First-principles data

Task: estimate the r2SCAN+rVV10 result for the reaction SiCl3* → SiCl2* + Cl* (further dissociation; following Si2Cl6 → SiCl3* + SiCl3*; the grafted Si is bonded to one N of the surface; SiCl3 = trichlorosilyl) on bare (0001) surface of β-Si3N4 (surface cell area 1.50 nm²) (remark: the starting surface has a lower form).
Answer: Si-N distance at the transition state (a bond that the reaction forms) 3.27 Å, Si-Cl distance at the transition state (a bond that the reaction breaks) 2.28 Å and lower bound on the transition state's imaginary frequency 131 cm-1